Simulation summary

Ge$_{11}$Si (P1, triclinic), neutral point defect Ge$_\text{i}$, 36-atom cell by r2SCAN -> calculated widest gap near the Fermi level 0.395 eV, calculated gap between filled and empty levels 0.000 eV